Calculated properties

SiCl3F adsorbed on Si-terminated PtSi(011) (axes b < a < c) by rev-vdW-DF2 => change in zero-point energy upon adsorption 0.02 eV, q_Bader(ads) -0.04 e, adsorption-induced work function shift Δφ for a surface area of 1.58 nm² per adsorbate 0.04 eV, highest adsorbate normal-mode frequency (harmonic approximation) 897 cm-1
SiHCl3 adsorbed on Si-terminated IrSi(011) (axes b < a < c) by rev-vdW-DF2 => change in zero-point energy upon adsorption -0.01 eV, q_Bader(ads) -0.03 e, adsorption-induced work function shift Δφ for a surface area of 1.57 nm² per adsorbate 0.00 eV, highest adsorbate normal-mode frequency (harmonic approximation) 1919 cm-1
H2/Ir(111) by rev-vdW-DF2 => change in zero-point energy upon adsorption 0.02 eV, q_Bader(ads) -0.01 e, adsorption-induced work function shift Δφ for a surface area of 1.03 nm² per adsorbate -0.03 eV, highest adsorbate normal-mode frequency (harmonic approximation) 4254 cm-1
CH3C(O)CHCCH2/Mo(321) by rev-vdW-DF2 => change in zero-point energy upon adsorption -0.02 eV, q_Bader(ads) -1.69 e, adsorption-induced work function shift Δφ for a surface area of 1.11 nm² per adsorbate -0.43 eV, highest adsorbate normal-mode frequency (harmonic approximation) 3034 cm-1
Rh(acac)(CO)2 adsorbed on Al/Rh-terminated RhAl(110), acac: acetylacetonate by rev-vdW-DF2 => change in zero-point energy upon adsorption -0.06 eV, q_Bader(ads) -1.33 e, adsorption-induced work function shift Δφ for a surface area of 1.77 nm² per adsorbate -0.29 eV, highest adsorbate normal-mode frequency (harmonic approximation) 3052 cm-1
SiH(CH3)3/Cu(111) by rev-vdW-DF2 => change in zero-point energy upon adsorption -0.01 eV, q_Bader(ads) 0.05 e, adsorption-induced work function shift Δφ for a surface area of 0.9 nm² per adsorbate -0.90 eV, highest adsorbate normal-mode frequency (harmonic approximation) 3017 cm-1
SiF3CH3 adsorbed on Si-terminated tetragonal MoSi2(112) by rev-vdW-DF2 => change in zero-point energy upon adsorption 0.01 eV, q_Bader(ads) -0.06 e, adsorption-induced work function shift Δφ for a surface area of 1.24 nm² per adsorbate 0.13 eV, highest adsorbate normal-mode frequency (harmonic approximation) 3032 cm-1
AlHF2 adsorbed on Al/Co-terminated CoAl(110) by rev-vdW-DF2 => change in zero-point energy upon adsorption 0.02 eV, q_Bader(ads) -0.04 e, adsorption-induced work function shift Δφ for a surface area of 0.91 nm² per adsorbate 0.64 eV, highest adsorbate normal-mode frequency (harmonic approximation) 1772 cm-1